Formula; System; Theory; q_Hirshfeld(Ti) [e]; Hirshfeld charge on each Cl atom [e]; Hirshfeld partial charge on the hexamethyldisilazido ligand [e]; net Hirshfeld spin population at the Ti site; Hirshfeld spin population on each Cl atom; Hirshfeld spin population on the bis(trimethylsilyl)amido ligand
gaseous TiCl3(hmds)⁻; doublet, anion of: (bis(trimethylsilyl)amido)trichlorotitanium; ωB97X-D3(BJ); 0.34; -0.29; -0.44; 0.89; 0.03; 0.03